{"compound": "Sr2Rh2Ir3B4", "space_group": "Fmmm", "method": "DFT (r2SCAN)", "crystal density [g/cc]": 10.54, "energy relative to competing phases [meV/atom]": -17, "cohesive energy per atom [eV atom⁻¹]": 6.17, "electronic density of states at the Fermi level N(EF) [per eV per atom]": 0.29}
{"compound": "LiZnSi", "space_group": "F-43m", "method": "DFT (r2SCAN)", "formation enthalpy [eV atom⁻¹]": 0.0}
{"compound": "LiYW2O8", "space_group": "P2/c", "method": "DFT (r2SCAN)", "crystal density [g/cc]": 6.73, "energy relative to competing phases [meV/atom]": -13, "cohesive energy per atom [eV atom⁻¹]": 6.45, "measured": "density = 6.73 g/cm³ (wolframite type, single crystal)"}
{"compound": "BaTeS2", "space_group": "P-421m", "method": "r2SCAN, static, by perturbation theory", "powder-averaged static SHG coefficient [pm/V]": 3.84, "max. static d_eff (all polarizations parallel) [pm/V]": 5.24}
{"compound": "Na3TcO2N2", "space_group": "Fmm2", "method": "r2SCAN+rVV10", "magnetic moment [μB/atom]": 0.0}
{"compound": "CaYAl2Si2", "space_group": "P-6m2", "method": "DFT (r2SCAN)", "cell volume per atom [A^3/atom]": 21}
{"compound": "SrGa6", "space_group": "P4/mmm", "method": "DFT (r2SCAN)", "cell volume per atom [A^3/atom]": 21}
{"compound": "LaCu2Si2", "space_group": "I4/mmm", "method": "DFT (PBEsol)", "resistivity ρ at 300 K [μΩ cm]": 12}
{"compound": "Y2PBr2", "space_group": "R-3m", "method": "r2SCAN+rVV10, from the optical spectrum", "free-carrier plasma energy [eV]": 3.37}
{"compound": "ZnGeAsP", "space_group": "Cc", "method": "DD-r2SCANH with spin-orbit coupling", "lowest direct band-to-band transition energy minus band gap in DD-r2SCANH [eV]": 0.03}
{"compound": "GeSb2Te4", "space_group": "R3m", "method": "optB86b-vdW", "crystal density [g/cc]": 6.30, "measured": "GeSb2Te4 (stable, layered, R-3m): density = 6.467 g/cm³ (calculated from lattice parameters)"}
{"compound": "Na3TeF", "space_group": "Pm-3m", "method": "DFT (r2SCAN)", "cell volume per atom [A^3/atom]": 20}
{"compound": "CsP4N7", "space_group": "Pnma", "method": "r2SCAN+rVV10", "formation enthalpy [eV atom⁻¹]": -0.7}
{"compound": "NaCa3NbN4", "space_group": "P-1", "method": "r2SCANh", "theoretical band gap [eV]": 2.6}
{"compound": "Mg4SbBr5", "space_group": "C2/m", "method": "r2SCAN+rVV10 with independent particles and HSE06's gap", "high-frequency dielectric constant ε∞ in the independent-particle approximation": 4.69, "polarization anisotropy of the absorption onset [eV]": 1.79, "theoretical maximum solar cell efficiency for a film 500 nm thick [%]": 16.0, "abs. coeff. (589 nm) [per μm]": 0.96}
{"compound": "NaHf3N4", "space_group": "R-3m", "method": "DFT (r2SCAN)", "net transport spin polarization along the majority-spin direction [%]": 0.0}
{"compound": "LaAgSe2", "space_group": "P21/c", "method": "DFT (r2SCAN)", "theoretical band gap [eV]": 1.4}
{"compound": "TiOF2", "space_group": "P4/mmm", "method": "optB86b-vdW", "cell volume per atom [A^3/atom]": 14}
{"compound": "Mg2In", "space_group": "P-62m", "method": "DFT (r2SCAN)", "minimum plasma frequency over all directions [eV]": 5.42, "largest principal plasma frequency [eV]": 7.30, "RMS Fermi velocity vF,rms [10⁵ m/s]": 9.79, "ρλ [10⁻¹⁶ Ω m²]": 14.0, "resistivity times electron mean free path along the axis where the product is smallest [10⁻¹⁶ Ω m²]": 10.5, "resistivity scaling figure of merit ρ0 × λ (worst axis) [10⁻¹⁶ Ω m²]": 16.8}
{"compound": "LiBaLuSe3", "space_group": "Cmcm", "method": "r2SCAN+rVV10", "cell volume per atom [A^3/atom]": 25}
{"compound": "Ba2CaLaSb3", "space_group": "P3c1", "system": "temperature: 600", "method": "r2SCAN+rVV10", "κL along the highest-κ direction at 600 K (r2SCAN, BTE) [W m⁻¹ K⁻¹]": 0.58, "directionally averaged lattice thermal conductivity κl at 600 K for a monoisotopic composition (Peierls–Boltzmann equation, r2SCAN) [W m⁻¹ K⁻¹]": 0.46, "four-phonon scattering fraction for heat-carrying modes at 600 K from the Boltzmann transport equation with r2SCAN [%]": 13, "Λ50 at 600 K (phonon BTE, r2SCAN) [nm]": 10.6, "κ_lat along the a axis at 600 K from the phonon Boltzmann equation in r2SCAN [W m⁻¹ K⁻¹]": 0.39, "BTE-calculated b-direction phonon thermal conductivity κph at 600 K in r2SCAN [W m⁻¹ K⁻¹]": 0.39}
{"compound": "HgMo3Se6", "space_group": "P-6m2", "method": "r2SCAN+rVV10", "wavenumber of the lowest optical phonon at the Γ point [cm^-1]": 12, "max. Gamma-point phonon frequency (incl. LO/TO splitting) [cm^-1]": 355}
{"compound": "LiHoS2", "space_group": "R-3m", "method": "hybrid DFT (HSE06)", "remark": "4f levels left out", "theoretical min. direct gap [eV]": 3.90}
{"compound": "LaPaN2Se", "space_group": "I4mm", "method": "hybrid DFT (HSE06)", "theoretical min. direct gap [eV]": 2.53}